## PbFeBrCl4 [P-1, triclinic]
r²SCAN+U+rVV10 results
electron effective mass mn* (density of states): 14 m0
300 K effective density of conduction-band states NC: 1.4e+21 cm⁻³
splitting between the lowest CB and the next like-spin CB: 0.03 eV
mh*: 3.4 m0
hole DOS mass mdh: 3.0 m0
NV (300 K): 1.3e+20 cm⁻³

## SrFeF5 [Immm, orthorhombic]
r²SCAN+U results
electron effective mass mn* (density of states): 38 m0
300 K effective density of conduction-band states NC: 5.8e+21 cm⁻³
splitting between the lowest CB and the next like-spin CB: 0.11 eV
mh*: 2.5 m0
hole DOS mass mdh: 10 m0
NV (300 K): 8.3e+20 cm⁻³

## alpha-Bi2Mo3O12
r2SCAN results
electron effective mass mn* (density of states): 3.7 m0
300 K effective density of conduction-band states NC: 1.8e+20 cm⁻³
E_CB2 − E_CB1: 0.00 eV
mh*: 2.0 m0
hole DOS mass mdh: 3.1 m0
NV (300 K): 1.4e+20 cm⁻³

## Ca4Ta2O9 [P63/m, hexagonal]
r2SCAN results
electron effective mass mn* (density of states): 2.1 m0
300 K effective density of conduction-band states NC: 7.8e+19 cm⁻³
E_CB2 − E_CB1: 0.00 eV
mh*: 5.3 m0
hole DOS mass mdh: 10 m0
NV (300 K): 8.2e+20 cm⁻³

## Sr5(BO3)3F [Pnma, orthorhombic]
r2SCAN results
electron effective mass mn* (density of states): 0.54 m0
300 K effective density of conduction-band states NC: 1e+19 cm⁻³
E_CB2 − E_CB1: 0.48 eV
mh*: 14 m0
hole DOS mass mdh: 13 m0
NV (300 K): 1.2e+21 cm⁻³

## Y2ZnPtO6 [P21/c, monoclinic]
r2SCAN results
electron effective mass mn* (density of states): 3.2 m0
300 K effective density of conduction-band states NC: 1.4e+20 cm⁻³
E_CB2 − E_CB1: 0.00 eV
mh*: 1.9 m0
hole DOS mass mdh: 2.4 m0
NV (300 K): 9.5e+19 cm⁻³

## Bi3AlS6 [Cmc21, orthorhombic]
r²SCAN+rVV10 results
electron effective mass mn* (density of states): 0.75 m0
300 K effective density of conduction-band states NC: 1.6e+19 cm⁻³
E_CB2 − E_CB1: 0.00 eV
mh*: 1.5 m0
hole DOS mass mdh: 3.3 m0
NV (300 K): 1.5e+20 cm⁻³

## Ag2VF7 [C2/c, monoclinic]
r2SCAN results
electron effective mass mn* (density of states): 28 m0
300 K effective density of conduction-band states NC: 3.7e+21 cm⁻³
E_CB2 − E_CB1: 0.00 eV
mh*: 4.1 m0
hole DOS mass mdh: 5.0 m0
NV (300 K): 2.8e+20 cm⁻³

## Rb3PuNb2O8 [P-3m1, trigonal]
r2SCAN results
electron effective mass mn* (density of states): 5.4 m0
300 K effective density of conduction-band states NC: 3.1e+20 cm⁻³
splitting between the lowest CB and the next like-spin CB: 0.00 eV
E_CBM(opposite spin) − E_CBM: 0.87 eV
hole DOS mass mdh: 23 m0
NV (300 K): 2.8e+21 cm⁻³

## Ba3SnS5 [I4/mcm]
r²SCAN+rVV10 results
electron effective mass mn* (density of states): 0.79 m0
300 K effective density of conduction-band states NC: 1.7e+19 cm⁻³
E_CB2 − E_CB1: 0.09 eV
mh*: 0.95 m0
hole DOS mass mdh: 0.95 m0
NV (300 K): 2.3e+19 cm⁻³

## Sr4As2O [I4/mmm]
r²SCAN+rVV10 results
electron effective mass mn* (density of states): 0.35 m0
300 K effective density of conduction-band states NC: 5.1e+18 cm⁻³
E_CB2 − E_CB1: 0.64 eV
mh*: 0.99 m0
hole DOS mass mdh: 2.3 m0
NV (300 K): 8.6e+19 cm⁻³

## CsRbK2OCl2 [I4mm]
r²SCAN+rVV10 results
electron effective mass mn* (density of states): 0.46 m0
300 K effective density of conduction-band states NC: 7.9e+18 cm⁻³
E_CB2 − E_CB1: 0.93 eV
mh*: 1.9 m0
hole DOS mass mdh: 6.1 m0
NV (300 K): 3.8e+20 cm⁻³

## CsGaPu2Cl8 [P2/m, monoclinic]
r²SCAN+rVV10 results
electron effective mass mn* (density of states): 7.4 m0
300 K effective density of conduction-band states NC: 5.1e+20 cm⁻³
splitting between the lowest CB and the next like-spin CB: 0.00 eV
E_CBM(opposite spin) − E_CBM: 1.62 eV
mh*: 9.3 m0
hole DOS mass mdh: 5.5 m0

## C15H17N3O4 [P-1]
r²SCAN+rVV10 results
electron effective mass mn* (density of states): 9.4 m0
300 K effective density of conduction-band states NC: 7.3e+20 cm⁻³
E_CB2 − E_CB1: 0.00 eV
mh*: 9.4 m0
hole DOS mass mdh: 7.2 m0
NV (300 K): 4.8e+20 cm⁻³

## K3TlPu2Se6 [C2/m, monoclinic]
r²SCAN+rVV10 results
electron effective mass mn* (density of states): 8.8 m0
300 K effective density of conduction-band states NC: 6.6e+20 cm⁻³
splitting between the lowest CB and the next like-spin CB: 0.00 eV
E_CBM(opposite spin) − E_CBM: 1.51 eV
mh*: 2.7 m0
hole DOS mass mdh: 3.2 m0

## Rb2CuCr4O14·2H2O [P-1, triclinic]
r2SCAN results
electron effective mass mn* (density of states): 10 m0
300 K effective density of conduction-band states NC: 8.4e+20 cm⁻³
splitting between the lowest CB and the next like-spin CB: 0.59 eV
E_CBM(opposite spin) − E_CBM: 0.58 eV
hole DOS mass mdh: 17 m0
NV (300 K): 1.7e+21 cm⁻³

## Sr2In2O5 [C2/m, monoclinic]
r2SCAN results
electron effective mass mn* (density of states): 0.29 m0
300 K effective density of conduction-band states NC: 4e+18 cm⁻³
E_CB2 − E_CB1: 3.56 eV
mh*: 1.8 m0
hole DOS mass mdh: 4.6 m0
NV (300 K): 2.5e+20 cm⁻³

## Li2GeSiSe4 [Pmn21, orthorhombic]
r2SCAN results
electron effective mass mn* (density of states): 0.59 m0
300 K effective density of conduction-band states NC: 1.1e+19 cm⁻³
E_CB2 − E_CB1: 0.20 eV
mh*: 0.39 m0
hole DOS mass mdh: 2.0 m0
NV (300 K): 7.2e+19 cm⁻³

## Na2CdGeF8 [Cmmm, orthorhombic]
r2SCAN results
electron effective mass mn* (density of states): 0.62 m0
300 K effective density of conduction-band states NC: 1.2e+19 cm⁻³
E_CB2 − E_CB1: 2.61 eV
mh*: 2.2 m0
hole DOS mass mdh: 6.5 m0
NV (300 K): 4.2e+20 cm⁻³

## Ba2P6O17 [P21/c, monoclinic]
r2SCAN results
electron effective mass mn* (density of states): 0.58 m0
300 K effective density of conduction-band states NC: 1.1e+19 cm⁻³
E_CB2 − E_CB1: 0.25 eV
mh*: 34 m0
hole DOS mass mdh: 18 m0
NV (300 K): 1.9e+21 cm⁻³

## YBi2NiO6 [R3, rhombohedral]
r²SCAN+U results
electron effective mass mn* (density of states): 17 m0
300 K effective density of conduction-band states NC: 1.7e+21 cm⁻³
splitting between the lowest CB and the next like-spin CB: 2.83 eV
mh*: 11 m0
hole DOS mass mdh: 10 m0
NV (300 K): 8.5e+20 cm⁻³

## Cd2Zn2Te3Se [C2, monoclinic]
r²SCAN+rVV10 results
electron effective mass mn* (density of states): 0.11 m0
300 K effective density of conduction-band states NC: 8.6e+17 cm⁻³
E_CB2 − E_CB1: 1.37 eV
mh*: 0.51 m0
hole DOS mass mdh: 0.78 m0
NV (300 K): 1.7e+19 cm⁻³

## Rb3VOF5 [I4mm, tetragonal]
r²SCAN+U results
electron effective mass mn* (density of states): 8.2 m0
300 K effective density of conduction-band states NC: 5.9e+20 cm⁻³
splitting between the lowest CB and the next like-spin CB: 0.00 eV
E_CBM(opposite spin) − E_CBM: 0.76 eV
mh*: 37 m0
hole DOS mass mdh: 16 m0

## C24H16Cl4Cu2FeN8 [P-1, triclinic]
r²SCAN+rVV10 results
electron effective mass mn* (density of states): 5.0 m0
300 K effective density of conduction-band states NC: 2.8e+20 cm⁻³
E_CB2 − E_CB1: 0.03 eV
hole DOS mass mdh: 20 m0
NV (300 K): 2.2e+21 cm⁻³
energy spacing of the two uppermost valence bands: 0.25 eV